Calculated properties

Formula, Symmetry, System, Method, Incompressibility [GPa], observed
K2CdSnI6, R3, -, DFT (PBEsol), 19, -
ordered ZnS0.75Te0.125Se0.125, Pm, -, PET-OMAD-S (machine-learned potential), 69, -
Cs2MnI6, Fm-3m, -, DFT (PBEsol), 12, -
ScAgS2, P3m1, -, DFT (PBEsol), 80, -
tantalum arsenide, Fm-3m, -, optB88-vdW, 151, -
silver, -, -, DFT (r2SCAN), 105, bulk modulus = 103 GPa (isotropic)
Sc2Pd9Ga, P4/mmm, -, DFT (PBEsol), 175, -
Ag9Au, P4/m, -, SevenNet-0 (machine-learned potential), 95, -
Ta8Re, I4/mmm, -, PET-OMat-S (machine-learned potential), 202, -
Pd8Zn2Pb, C2/m, -, PET-OMat-S (machine-learned potential), 136, -
Ba2Ir3Pt, C2/c, -, PET-OMat-S (machine-learned potential), 117, -
CoAl5, P4/mmm, -, PET-OMat-S (machine-learned potential), 93, -
BaLiSi, P63/mmc, on the lattice of BaZnSi, DFT (PBEsol), 42, -
Ti2SbBi, R-3m, -, DFT (r2SCAN), 87, -
SrCuSn2Ge, I4mm, -, DFT (PBEsol), 62, -
ZrPd7, Fm-3m, under an applied pressure of 3 GPa, GFN1-xTB (tight binding), 153, -
AgNi3Cu2, P-3m1, -, DFT (r2SCAN), 171, -
Mn3Co, I4/mmm, -, PET-OMat-S (machine-learned potential), 120, -
ZnInPTe, R3m, in the unit cell of ZnInPSe, N12, 92, -
Cd5Zn2Te7, R3m, -, MACE-MPA-0 (machine-learned potential), 36, -
zirconium digermanide, P6222, -, DFT (PBEsol), 126, -
Ti5Ga, Cmmm, on the lattice of Ti5Sn, DFT (r2SCAN), 87, -
kesterite copper zinc silicon sulfide, -, -, HSE12s, 77, -
Sc3AuGa3Ge2, P-62m, -, MACE-MPA-0 (machine-learned potential), 98, -